Simulation summary

Zn at the Σ3 (112)[1-10] symmetric tilt grain boundary in bcc Mo, substituting on the most compressed Mo site, one solute atom per 0.73 nm² | r2SCAN meta-GGA (remark: this method missed its lab check) | segregation energy from a substitutional site in bulk Mo (negative if bound) 0.08 eV
Cu at the coincidence-site interface joining Mo(001) to TiN(001), substituting on the most open Mo site, one solute atom per 0.79 nm², matched at 8:9 surface cells, rotated by 45°, TiN strained by -0.7% and -0.7% | r2SCAN meta-GGA (remark: not checked against measurements; an idealized interface, with no sites tried inside the TiN) | segregation energy from a substitutional site in bulk Mo (negative if bound) 0.13 eV